Calculations on ScZnAlO4 [R3m, no. 160] (-2% biaxial strain in the (0001) plane) with vdW-DF-cx yield a conduction-band effective mass of 0.42 m_e.

With PBEsol, we obtain for ScCdInO4 [R3m, no. 160] (-3% biaxial strain in the (11-20) plane) a conduction-band effective mass of 0.29 m_e.

Calculations on Sc5In2GaN8 [Cm, no. 8] with PBEsol yield a conduction-band effective mass of 0.42 m_e.

Calculations on InAl2P2As [P3m1, no. 156] with PBEsol yield a conduction-band effective mass of 0.34 m_e.

With r2SCAN, we obtain for LiCu7O4 [C2/m, no. 12] a conduction-band effective mass of 1.84 m_e.

Calculations on SrCaS2 [P4/mmm, no. 123] with PBEsol+D3 (remark: doubtful) yield a conduction-band effective mass of 0.38 m_e.

Calculations on Sn2SbTaO6 [I4/m] with PBE yield a conduction-band effective mass of 0.37 m_e.

Calculations on KBiHf2O6 [I-42m] with LAK yield a conduction-band effective mass of 0.47 m_e.

In experiments on SiO2 (amorphous), the electron mass is 0.5 m_e (film, tunnelling effective mass, thermally grown thin oxide, Fowler-Nordheim tunnelling). Calculations on α-quartz SiO2 [P3221] (+3.6% biaxial strain in the (0001) plane, other dimensions held) with PBE yield a conduction-band effective mass of 3.33 m_e.

With rev-vdW-DF2, we obtain for SnGe3Se4 [Pm, no. 6] a conduction-band effective mass of 0.23 m_e.

As measured, TiO2 (anatase, I41/amd) has an electron mass of 1 m_e (smallest effective mass, slightly oxygen-deficient). Calculations on TiO2-II [Pbcn, no. 60] with r2SCAN (remark: doubtful) yield a conduction-band effective mass of 2.01 m_e.

With PBEsol, we obtain for SnSi4C5 [I-4m2, no. 119] (+3% biaxial strain in the (100) plane, other dimensions held) a conduction-band effective mass of 0.30 m_e.